Computed values

We ran r2SCAN+rVV10 on the band of the O-H stretch of OH bonded to Hf and Si (one mode per cell) at the reacting site after the step O-Hf(OMe)3* → O-HfH(OMe)2* + H2C=O (earlier: Hf(OMe)4 monomer binds at O-H and loses OMe as MeOH) on α-cristobalite SiO2(101) with a single-silanol density of 4.9 nm⁻² (cell covering 1.6 square nanometres) (remark: the product may have lower forms) and found that its mean internuclear distance r of the bonds taking part in the stretch is 0.969 Å and its Cartesian force constant of the bonded pair projected onto the bond axis is 46.3 eV/Å².